Formula  Symmetry  System  Method  Remark  Result
ordered Ga0.8Al0.2As  I-4, No. 82  -  LDA  -  polycrystalline longitudinal elastic wave velocity v_l 5.136 km/s; v_t (polycrystal) 2.984 km/s; Debye temperature from elastic wave velocities 350.5 K
hexagonal ZrO  -  -  LDA  -  density of states within about 0.2 eV of the Fermi energy 0.058 states/eV per atom
SrAlO3  Pm-3m  on the lattice of SrFeO3  BEEF-vdW  -  density of states within about 0.2 eV of the Fermi energy 0.781 states/eV per atom
CrIn  P4/nmm  -  SCAN+rVV10  not the ground state; doubtful  density of states within about 0.2 eV of the Fermi energy 0.875 states/eV per atom; ⟨v_F⟩ 3.855 10⁵ m/s